DFT results

Q: What does DFT-PBEsol give for Sc$_{2}$TeSe [P$\bar{6}$m2] (uniaxially strained by +1.5% along [0001])?
A: The electron-phonon resistivity at 300 K is 46.1 μΩ·cm.